rhombohedral BaIrPd$_2$In$_4$ [#166]; DFT (r2SCAN); unscreened plasma energy of free electrons 4.37 eV; least unscreened plasma energy over polarisations 2.43 eV; lowest plasmon 11.09 eV; plasmonic quality −ε1/ε2 at 633 nm 0.36; sunlight absorbed by an opaque piece 45 %; daylight through a 10 nm film 41 %
HfTiP2 [P-6m2]; DFT (r2SCAN); field gradient Vzz (Hf) -7.48 ×10²¹ V/m²; field gradient's asymmetry (Hf) 0.00; quadrupole coupling size (Hf) 609 MHz; highest NQR line (Hf) 131 MHz; field gradient Vzz (Ti) -2.00 ×10²¹ V/m²; field gradient's asymmetry (Ti) 0.00
trigonal RbInCrBr$_6$ [#149]; hybrid DFT (HSE06); calculated least direct gap 0.92 eV
orthorhombic ordered K$_{0.4}$Li$_{0.6}$F [#38]; DFT (r2SCAN); mean Bader basin volume (K) 18.4 Å³; mean Bader basin volume (Li) 3.1 Å³; mean Bader basin volume (F) 16.6 Å³
tetragonal Na$_2$CaP$_4$O$_{12}$ [#125]; DFT (r2SCAN); mean Bader basin volume (Na) 8.2 Å³; mean Bader basin volume (Ca) 11.8 Å³; mean Bader basin volume (P) 2.8 Å³; mean Bader basin volume (O) 15.6 Å³
orthorhombic Fe$_3$Co$_3$Ge$_2$ [#47]; DFT (r2SCAN); formation energy -0.10 eV/atom
monoclinic La$_2$MgPtO$_6$ [#14]; DFT (r2SCAN); elastic constant (C44) 75.8 GPa; elastic constant (C55) 66.5 GPa; elastic constant (C66) 90.6 GPa; elastic constant (C15) -8.9 GPa; elastic constant (C25) -7.6 GPa; elastic constant (C35) 10.2 GPa
cubic Ba$_2$MnTaS$_6$ [#225]; DFT (r2SCAN); electrons per atom (filled shells, Ba 5p) 6.0; band centre from the Fermi level (filled shells, Ba 5p) -12.55 eV; electrons per atom (filled shells, Mn 3d) 5.3; band centre from the Fermi level (filled shells, Mn 3d) -3.22 eV; electrons per atom (filled shells, Ta 5d) 3.6; electrons per atom (filled shells, S 3p) 4.9